Computed values

* gas-phase dissociation Ge(O)Me2 → Ge(O)Me + CH3: ωB97M-V//ωB97X-D3(BJ) (remark: not checked against measurements) dissociation energy at 0 K 2.86 eV
* rutile TiO2 with 1 Gd for Ti and 1 F for O in 8 formula units, lowest arrangement found, stress-free, space group P1, the ideal rutile cell's axes a ≤ b: LDA (remark: the same calculation in r2SCAN+rVV10 missed its lab check; the cell is polar, so this may be a frozen ferroelectric's response; undoped rutile TiO2 comes out much too soft) soft-mode frequency (E ∥ a) 60 cm^-1, soft-mode wavenumber along b 198 cm^-1, frequency of the soft mode polarized along c 177 cm^-1, Δε_soft/ε_ion along a 0.15, soft-mode fraction of the ionic dielectric tensor component ε_ion,bb 0.24, proportion of the ionic dielectric response along c arising from the soft phonon 0.23
* surface reaction Al(CH3)3(a) → Al(CH3)2(a) + CH3(a) on Al-terminated θ-CuAl2(001) in the presence of preadsorbed Cl (8.2 atoms nm⁻²), slab area 1.46 × 10⁻¹⁴ cm² per cell: optB88-vdW//rev-vdW-DF2 (remark: the same calculation in rev-vdW-DF2 missed its lab check on clean surfaces' barriers; the surface itself rearranges; the layer rearranges into a higher form than its reference, and a lower one may exist) intrinsic activation energy of the surface step, from the adsorbed reactant 0.69 eV
* O vacancy near the interface of monoclinic-phase HfO2(001) on an amorphous SiO2 layer, defect depth 1.5 Å from interface 1, host m-HfO2: TASK (remark: one site in one model; one charge is only metastable; the same calculation in HSE06 missed its lab check) ε(-1/-2) − E_VBM (monoclinic HfO2) 5.74 eV
* (010) facet of YF3, ligand transfer F* + Hacac → acac* + HF, which hands acac to a top Y atom (originally bonded to 8 F), periodic surface cell, 1.66 nm² in area: r2SCAN+rVV10 (remark: this method missed its lab check on barriers) intrinsic activation energy (relative to the adsorbed reactant) 0.57 eV, TS energy relative to separated reactants -0.80 eV, E_TS − E_products(ads) 0.16 eV, effective barrier including desorption, defined as the largest rise from any state to a later state 1.34 eV
* adsorbed WOCl4 on a bare α-Al2O3 (0001) surface, coverage 0.73 per nm², reacted: split into WOCl2 (on Al and O) and 2 × Cl (on Al), 2 W-Cl bonds opened: r2SCAN+rVV10 (remark: not checked against measurements; other products may be lower) adsorption energy of the reacted state relative to the gas-phase molecule (negative if exothermic) -3.21 eV
* bare Cu(111), reaction [CO2]H* + RuO4 → [CO2]ORuO2(OH)* at a full inhibitor layer of HCOOH (bound by HCOOH → CHO2* + ½ H2; 6.7 per nm²), 1.48 nm² cell, gas at 10 Pa: transition-state theory on r2SCAN+rVV10 (remark: not checked against measurements; with estimated vibrations) log10(net TOF / s⁻¹) at 150 °C, without competing reactions -1.5, log10(net TOF / s⁻¹) at 250 °C, without competing reactions 1.3, log10(net TOF / s⁻¹) at 350 °C, without competing reactions 2.5
* fluorinated (-111)-oriented slab of monoclinic ZrO2 with 18.0 × 10¹⁴ fluorine atoms per cm², reaction ZrCl* + 3 F* → Zr vacancy + ZrF3Cl(g) at a top Zr atom (originally bonded to already come out onto the surface, 6.4 Å from its site, and has 6 F), with surface reconstruction, 1.33 nm² surface cell: r2SCAN+rVV10 (remark: not checked against measurements; the surface has many rebuilt forms, and lower ones may exist; the surface is metastable, as it has a lower form) desorption energy of the etching product 2.50 eV
* gas-phase reaction Mo2O2Cl8 → 2 MoOCl4: r2SCAN+rVV10//PBE0-D3(BJ) (remark: not checked against measurements) dissociation enthalpy (T = 298 K) 36.5 kJ mol⁻¹
* aqueous-phase deprotonation step [SnCl(OH)3(H2O)2] → [SnCl(OH)4(H2O)]⁻ + H⁺: PBE0-D3(BJ)/SMD//B3LYP-D4 with no outer waters and a literature proton hydration energy (remark: the same calculation in ωB97M-V/SMD missed its lab check; the method's mean absolute error on like measurements is 4.1 log units) dissociation constant (pKa, 25 °C) 6.2
* adsorbed CH3NC(CH3)NCH2 on Al-terminated RuAl(100): optB88-vdW//rev-vdW-DF2 (remark: the same calculation in rev-vdW-DF2 missed its lab check) binding energy to the surface (negative if bound) -3.54 eV, E_f [CH4(g)/NH3(g)/H2(g) reference] 2.48 eV
* gaseous GeH(OH)2⁻, singlet, anion of: hydridodihydroxogermanium: ωB97X-D3(BJ) Hirshfeld charge on Ge -0.12 e, Hirshfeld net atomic charge of the lone H substituent at the central Ge -0.18 e, Hirshfeld group charge of each hydroxido ligand -0.35 e
* the gas-phase reaction InH2(NEtMe) → InH2(NHMe) + C2H4: CCSD(T)//PBE0-D3(BJ) (remark: not checked against measurements) ΔH^‡(298 K), single step 274.2 kJ mol⁻¹
* CH3N(CH2)CH2 on the Al/Ir-terminated (110) surface of IrAl: optB88-vdW//rev-vdW-DF2 (remark: the same calculation in rev-vdW-DF2 missed its lab check) E_f [CH4(g)/NH3(g)/H2(g) reference] 1.98 eV
* the gas-phase dissociation Hnacnac → CH3NC(CH3)CHCCH3 + NHMe, parent molecule: N,N'-dimethyl-2,4-pentanediimine (enamine): PBE0-D3(BJ)//ωB97X-D3(BJ) (remark: not checked against measurements) dissociation energy at 0 K 4.39 eV
* NbF5⁻ + AsH3 channel of dissociative attachment to NbF5(AsH3) in the gas phase: ωB97M-V//ωB97X-D3(BJ) (remark: not checked against measurements) thermochemical threshold at 0 K -1.60 eV